First-principles data

At the HSE06+D3(BJ) level, an O vacancy near the interface of amorphous HfO₂ on monolayer WSe₂ (5.2 Å from interface 1 in a-HfO₂, coordinated by 4 Hf) (remark: one site in one model; a metastable level; a nearby site is lower; a lower state of another sort isn't counted; a lower structure may be missing; this method missed its lab check; includes rebonding) shows an unrelaxed +1 → +2 transition level above the valence band of monolayer WSe₂ of -0.27 eV, a relaxation energy after the vertical transition from charge +1 to +2 of 1.60 eV and a ΔQ between the relaxed geometries of charge states +2 and +1 of 15.1 amu^½ Å.